Compound  Space group  Functional  Strongest infrared line wavenumber [cm^-1]  Intensity of the strongest infrared line [km/mol]  ΣI_IR [km/mol]  Highest LO frequency of the IR-active modes [cm^-1]
Zr2FePtSb2  I-42d  DFT-r2SCAN  247  1640  3423  289
Ca₃Ga₂N₄  C2/c, No. 15  DFT-r2SCAN  458  1873  9269  707
BaSr₃Zr₄O₁₂  Pm, No. 6  DFT-r2SCAN  208  2891  26087  791
Ba₂Zr₆BCl₁₇  I4/m, No. 87  r2SCAN+rVV10 and r2SCAN  286  732  3748  663